Calculated properties

1. reaction WH2Cp2(g) + 5 N2H4(g) → W(s) + 10 HCN(g) + 11 H2(g): ωB97M-V with measured sublimation enthalpies (remark: this method missed its lab check) 298 K reaction enthalpy 7.05 eV
2. overall reaction RuO4(g) + (4/3) SiH4(g) → Ru(s) + (4/3) SiO(g) + (8/3) H2O(g): ωB97M(2) with measured sublimation enthalpies (remark: the same calculation in ωB97M-V missed its lab check) 298 K reaction enthalpy -5.67 eV